DFT results

compound & system & method & remark & energy of the proposed path's top relative to the gas-phase reactant [eV] \\
\hline
reaction AlH3(N(CH3)3)* → AlH3* + N(CH3)3* on Al-terminated γ-TiAl(110) precovered with 6.6 I per nm² & surface cell area 1.37 nm² & optB88-vdW//rev-vdW-DF2 & the same calculation in rev-vdW-DF2 missed its lab check on clean surfaces' barriers; the surface itself rearranges; the layer rearranges into a higher form than its reference, and a lower one may exist; may include a further rebuilding of the surface; any barrier to entering the layer is left out; no saddle, and the path may rise further & 0.21 \\
elementary step Al(C2H5)2I* → Al(C2H5)I* + C2H5* on the Al-terminated D0₂₃-ZrAl3(110) slab & - & RPBE//rev-vdW-DF2 & no saddle, as the path falls straight to the products; a reactant or product has no intact minimum; further bonds break past the saddle & -0.65 \\
dissociation of adsorbed Si2H6 into 2 adsorbed SiH3 on Mo(321) at a Si precoverage of 5.4 nm⁻² & surface cell area 1.11 nm² & optB88-vdW//rev-vdW-DF2 & the same calculation in rev-vdW-DF2 missed its lab check on clean surfaces' barriers; the barrier may be far too high, as the top wasn't joined to the reactant; no saddle, as the path falls straight to the products; further bonds break past the saddle & -1.82 \\
the reaction SiCl4* → SiCl3* + Cl* on Si-terminated Mo3Si(110) precovered with 14.8 F per nm² & 1.35 nm² cell & optB88-vdW//rev-vdW-DF2 & the same calculation in rev-vdW-DF2 missed its lab check on clean surfaces' barriers; the layer has a lower arrangement that the search missed; the barrier may be too high, as the path starts above the reactants' lowest state; the surface itself rearranges; the layer rearranges into a higher form than its reference, and a lower one may exist; may include a further rebuilding of the surface; no saddle was found on the path & 1.66 \\